DFT results

compound  space group  system  functional  remark  substitution energy [eV]
tetragonal Ni<sub>6</sub>GaSi  #123  Co on the Ni site (next to 4 Ga and 8 Ni), 1-in-24 replacement  MACE-MPA-0 (machine-learned potential)  -  0.39
α-AuSe  C2/m  Br substituting for Se (site 1 of 2), 1 in 12  DFT (r2SCAN)  doubtful: it includes the strain energy of another functional's geometry  0.34
rhombohedral ordered ZnS<sub>0.5</sub>Se<sub>0.5</sub>  #160  Bi on the S site (site 2 of 2), 1-in-8 replacement  DFT (PBEsol)  -  3.38
Ge3Si  R3m  In substituting for Ge (next to 4 Ge), 1 in 21  DFT (PBEsol)  -  0.80
orthorhombic ordered Mg<sub>0.875</sub>Zn<sub>0.125</sub>O  #65  F on the O site (site 3 of 4), 1-in-16 replacement  DFT (PBE)  doubtful: it includes the strain energy of another functional's geometry  1.69
cubic SrPt<sub>2</sub>  #227  Y on the Sr site, 1-in-8 replacement  rev-vdW-DF2  doubtful: it includes the strain energy of another functional's geometry  -0.59
Mn2SSe  R-3m  Cl substituting for Se, 1 in 7  SevenNet-l3i5 (machine-learned potential)  -  -0.35
tetragonal ReMoO<sub>6</sub>  #99  vanadium on the Mo site, 1-in-4 replacement  DFT (PBEsol)  doubtful: it includes the strain energy of another functional's geometry  0.01
tetragonal HfSnGe<sub>2</sub>O<sub>8</sub>  #82  Ga on the Ge site (site 1 of 2), 1-in-8 replacement  MACE-MPA-0 (machine-learned potential)  -  0.48
trigonal C<sub>3</sub>Si  #156  In on the Si site, 1-in-9 replacement  SevenNet-l3i5 (machine-learned potential)  -  3.96
trigonal ZrSnS<sub>4</sub>  #164  Se on the S site (site 2 of 4), 1-in-24 replacement  PBE+D3(BJ)  -  0.29
sphalerite zinc telluride  -  Li on the Zn site, 1-in-16 replacement  PBE+D3  doubtful: it includes the strain energy of another functional's geometry  -0.20
wurtzite aluminium nitride  -  O on the N site, +2.4% (0001) epitaxial strain, dopant fraction 1/24  r2SCAN+D3(BJ)-ATM  -  0.55
Li3Zr2Ir3B  R3m  C substituting for B, 1 in 4  DFT (LDA)  doubtful: it includes the strain energy of another functional's geometry  0.92
orthorhombic molybdenum tetraboride (MoB<sub>4</sub>)  #71  Cd on the B site, 1-in-20 replacement  DFT (PBEsol)  -  4.09
Hf2TiS3Se3  P3m1  Cl substituting for Se (site 1 of 3), 1 in 12  PBE+D3(BJ)  -  -0.90
rock-salt tantalum monocarbide  #225  O on the C site, 1-in-16 replacement  DFT (r2SCAN)  doubtful  -2.42
columbite-type stannic oxide  -  Sb on the Sn site, 1-in-8 replacement  DFT (r2SCAN)  -  1.85
hexagonal NbWS<sub>4</sub>  #187  P on the S site (next to 3 Nb), 1-in-16 replacement  MACE-MPA-0 (machine-learned potential)  doubtful: it includes the strain energy of another functional's geometry  1.89
V  Im-3m  Mn substituting for V, 1 in 32  DFT (PBE)  -  -0.64
rhombohedral La<sub>2</sub>CaSnO<sub>6</sub>  #148  Bi on the Sn site, 1-in-4 replacement  DFT (PBE)  -  2.87
tetragonal TiNbRu<sub>4</sub>Al<sub>2</sub>  #123  Si on the Al site (site 1 of 2), 1-in-8 replacement  PET-OMat-S (machine-learned potential)  -  -0.48
NiCuAl  P3m1  Zn substituting for Ni, 1 in 9  DFT (PBE)  -  0.09
rhombohedral NbSiC<sub>2</sub>  #160  P on the C site (next to 3 Nb and 1 Si), 1-in-14 replacement  PET-OMat-S (machine-learned potential)  -  0.00
rhombohedral NaNbWO<sub>6</sub>  #146  vanadium on the W site, 1-in-4 replacement  DFT (PBE)  -  1.82
monoclinic ordered TiSi<sub>0.875</sub>Ge<sub>0.125</sub>  #12  Sn on the Si site (site 2 of 5), 1-in-14 replacement  PET-OMAD-S (machine-learned potential)  -  1.05
rhombohedral InPbTe<sub>2</sub>  #166  Sb on the In site, 1-in-7 replacement  DFT (PBE)  -  0.44
trigonal ordered WS<sub>1.5</sub>Se<sub>0.5</sub>  #156  In on the W site (next to 6 S), 1-in-8 replacement  PBE+D3(BJ)  -  5.02
monoclinic BeZn<sub>4</sub>SeTe<sub>4</sub>  #8  Ga on the Zn site (site 4 of 4), 1-in-12 replacement  DFT (PBEsol)  -  1.18
monoclinic ordered Ge<sub>0.7</sub>Si<sub>0.3</sub>  #8  In on the Si site (site 3 of 3), 1-in-9 replacement  optB88-vdW  doubtful: it includes the strain energy of another functional's geometry  0.49
trigonal ordered CdSe<sub>0.5</sub>Te<sub>0.5</sub>  #156  P on the Te site, 1-in-9 replacement  MACE-MPA-0 (machine-learned potential)  -  0.85
orthorhombic TaIrSi  #62  Au on the Ir site, 1-in-8 replacement  PET-OMat-S (machine-learned potential)  -  1.93